Computed values

When the gas-phase DEA reaction IrCl2(OH) + e⁻ → IrCl(OH) + Cl⁻ is calculated with PBE0-D3(BJ)//ωB97X-D3(BJ) (remark: not checked against measurements; a ground state's spin is unsure), the thermodynamic energy threshold E_thr at 0 K is -0.73 eV.